Compound & Symmetry & Case & Theory & Remark & Result \\
\hline
monoclinic Br$_{6}$LaRb$_{3}$ & C2/m & - & DD-RSH-CAM & - & calculated VBM–CBM gap 7.51 eV \\
monoclinic CdMg$_{3}$S$_{2}$Te$_{3}$Zn & Cm & (001)-plane biaxial strain: -2.4%, cell clamped out of plane & PBEsol & - & strain-induced change in total energy 10.79 meV/atom; avg. in-plane stress (+ = tension) -2.717 GPa \\
rhombohedral S$_{2}$Zr & R-3m & biaxial ε$_{∥}$ = -1%, (0001) plane & HSE06+D3(BJ) & - & atomic volume 21.2 A^3/atom \\
orthorhombic Au$_{2}$CaGa$_{4}$Y & Amm2 & - & PBEsol & without LO-TO splitting & maximum zone-center phonon frequency (no LO-TO splitting) 220 cm^-1 \\
tetragonal InLa$_{2}$Sn & P4/mmm & - & PBEsol & - & atomic volume 29.1 A^3/atom \\
rhombohedral AgScSeTe & R-3m & pressurized to 1.5 GPa & MACE-MPA-0 (machine-learned potential) & - & atomic volume 24.7 A^3/atom \\
monoclinic O$_{4}$ScTa & C2/m & - & PBEsol & - & calculated VBM–CBM gap 3.61 eV \\
LiLuSi2O6 & R-3 & - & HSE06 & - & calculated VBM–CBM gap 6.48 eV \\
cubic CdF$_{6}$Sn & Fm-3m & - & r2SCAN0 & - & calculated smallest valence-to-conduction band gap at the same k-point 7.287 eV \\
orthorhombic Al$_{4}$CuPd$_{2}$ & Cmmm & - & PBEsol & - & ΔH$_{f}$ -0.58 eV/atom \\
orthorhombic La$_{2}$Ru$_{2}$Zn & Immm & - & r2SCAN-L & - & N(E) within ~0.2 eV of E$_{F}$ 0.628 states/eV per atom \\
trigonal GaInN$_{6}$Sc$_{4}$ & P3m1 & - & DD-r2SCANH & - & calculated smallest valence-to-conduction band gap at the same k-point 2.165 eV \\